Within r²SCAN, CsSi3As3 (Pbam) is found to have a phonon mean-free-path at a normalised accumulated thermal conductivity of 0.5 at 300 K (Peierls–Boltzmann equation, r²SCAN) of 12.9 nm, an isotope-pure κph at T = 300 K, averaged over directions (BTE, r2SCAN) of 2.31 W/m-K, a relative weight of four-phonon processes in the scattering of heat-conducting phonons at 300 K (r2SCAN Boltzmann transport) of 9.6 % and a r2SCAN gain in phonon thermal conductivity at 300 K with all elements monoisotopic of 1.2 %.
Ta3GaO9 (Pmc21, orthorhombic) (element: O) was studied in r2SCAN, with a core hole, where its mean EB(O 1s) with the core hole included equals 528.20 eV and its span of 1s XPS binding energies over all oxygen sites equals 1.54 eV.
Mg2Si2As3P (C2, monoclinic) was studied in r2SCANh (remark: without LO-TO splitting), where its highest phonon wavenumber at q = 0 (without LO–TO splitting) equals 461 cm^-1.
InGeTe (R-3m, rhombohedral) was studied in Boltzmann equation in the hybrid HSE06+D3 (remark: without scattering by electrons, k-mesh untested), where its HSE06 Boltzmann-transport lattice thermal conductivity anisotropy (highest/lowest direction) at 300 K equals 4.12, its HSE06-BTE phonon thermal conductivity at 300 K, minimised over all directions equals 3.15 W/m-K and its average lattice thermal conductivity at 300 K (HSE06) equals 9.7 W/m-K.
NbCuO3 (R-3, rhombohedral) was studied in r²SCAN, where its density ρ equals 5.97 g/cm^3, its energy relative to competing phases equals 106 meV per atom and its cohesive energy equals 5.84 eV/atom.
Within r²SCAN, Sr3(BO3)2 (R-3c) is found to have a lattice thermal conductivity along the a axis at 300 K from the Boltzmann transport equation with r2SCAN of 1.32 W/m-K, a lattice thermal cond. κ_latt ∥ b (T = 300 K, r2SCAN, Boltzmann eq.) of 1.32 W/m-K, a lattice contribution to the c-axis thermal conductivity at 300 K from Boltzmann transport theory at the r2SCAN level of 1.21 W/m-K, a phonon mean-free-path at a normalised accumulated thermal conductivity of 0.5 at 300 K (Peierls–Boltzmann equation, r²SCAN) of 1.8 nm, an isotope-pure κph at T = 300 K, averaged over directions (BTE, r2SCAN) of 1.38 W/m-K and a relative weight of four-phonon processes in the scattering of heat-conducting phonons at 300 K (r2SCAN Boltzmann transport) of 26.3 %.
Within r2SCAN+rVV10, Bi3Ca6O (Cmc21, orthorhombic) is found to have a photon-energy span of the hyperbolic band of 0.00 eV, a CIELAB chroma of 7, a lightness index L* of 65, a CIE a* of 0.00, a b* of -7 and a minimum principal-axis plasma energy ħω_p,min of 1.15 eV.
Y4BS3 (Cmmm, orthorhombic) was studied in r²SCAN, where its density ρ equals 4.58 g/cm^3, its energy relative to competing phases equals 8 meV per atom, its cohesive energy equals 5.82 eV/atom and its electronic DOS g(EF) equals 0.25 per eV per atom.
SnGeO3 (R-3, rhombohedral) was studied in strained cells' stresses (r2SCAN+rVV10), where its longitudinal modulus used as AMSET input equals 93 GPa.
Within HSE06, TiRb2Si3O9 (P63/m, hexagonal) (temperature: 300) is found to have a highest principal lattice thermal conductivity at 300 K from the Peierls–Boltzmann equation with the HSE06 hybrid functional of 3.23 W/m-K, a HSE06-BTE average κ_lat at 300 K with no isotope scattering of 2.59 W/m-K, a τ_4ph⁻¹/τ_tot⁻¹ for heat-carrying phonons at T = 300 K (HSE06, Boltzmann equation) of 13.1 %, a Λ at κ_cum/κL = 0.5 (HSE06 phonon BTE, 300 K) of 4.1 nm, a 300 K lattice thermal conductivity (LTC) along a from the Peierls–Boltzmann equation using HSE06 of 2.24 W/m-K and a lattice thermal conductivity along the b axis at 300 K from the Boltzmann transport equation with HSE06 of 2.24 W/m-K.
Hf8C3N4 (C2/m) was studied in r²SCAN, where its magnetization M equals 0.00 μB per atom.
Within DD-r2SCANH with spin-orbit coupling, Ag2CdZn3Ga2S8 (P1) is found to have a DD-r2SCANH minimum direct gap minus fundamental gap of 0.00 eV.